Computed values

[r2SCAN] indium tantalate (InTaO4) [Pnc2]: elastic constant (C44) = 74.2 GPa, elastic constant (C55) = 62.4 GPa, elastic constant (C66) = 98.8 GPa
[r2SCAN] Sr4Ga3 [P-3]: volume = 34.0 Å³ per atom
[r2SCAN] Y4SiAsSe2 [P2/m]: states at the Fermi level per eV per atom of its element (Y 4d) = 0.36, states at the Fermi level per eV per atom of its element (Si 3p) = 0.094, states at the Fermi level per eV per atom of its element (As 4s) = 0.002, states at the Fermi level per eV per atom of its element (As 4p) = 0.055, states at the Fermi level per eV per atom of its element (Se 4p) = 0.050
[r2SCAN] Tl6OsF12 [P-1]: net moment = 0.11 μB per atom